Simulation summary

## Y3ScCu4 (No. 229), (001) biaxial strain, ε = +3%
PBE results
mass per unit volume: 5.629 g/cc
average nearest-neighbor distance: 3.006 angstrom
min. Y–1NN distance: 3.006 angstrom
distance from Y to its farthest first-shell neighbor: 3.006 angstrom
out-of-plane strain ε_⊥ for the (001) orientation: -2.552 %